Simulation summary

Formula; Symmetry; System; observed; Theory; Result
ordered Ga0.5Al0.5Bi; P-4m2; +1% uniaxial strain along [001]; -; PET-OMat-S+D3(BJ) (machine-learned potential); lowest optical phonon at the zone centre (negative if imaginary) 31.48 cm⁻¹
Co3 Ge2 Se2; R-3m; -; -; PET-OMat-S (machine-learned potential); lowest optical phonon at the zone centre (negative if imaginary) -76.75 cm⁻¹
Ga4 S1 Se6 Te1 Tl4; Amm2; -; -; DFT (PBE); volume 28 Å³/atom
MoO3; Pna21; +0.75% shear strain between [001] and [010]; unstrained MoO3 (α, orthorhombic): band gap 3.0 eV (bulk, approximate value); DFT (PBE); calculated band gap 1.6 eV